Simulation summary

Compound & Case & Functional & Remark & lg K for complex formation at 25 °C \\
\hline
reaction of [In(H$_{2}$O)$_{6}$]³⁺ with NCS⁻ in water to give [In(NCS)(H$_{2}$O)$_{5}$]²⁺ and H$_{2}$O & ligand, in any protonation state: thiocyanate & LC-ωPBE-D3(BJ)/SMD//B3LYP-D4 with no outer waters & the same calculation in ωB97M-V/SMD missed its lab check; the method's mean absolute error on like measurements is 8.8 log units & 9.8 \\